a 5-atom Pd cluster on bare TaC(100), lowest heaped or upright form
functional: r²SCAN+rVV10
shortest Pd-Pd distance within the cluster: 2.68 Å
shortest distance to a surface C atom: 2.01 Å
net Bader charge on the cluster: -1.10 e
net Hirshfeld spin moment on the cluster: 0.0 μB
adhesion energy against the free cluster frozen in this shape (positive if bound): 11.32 eV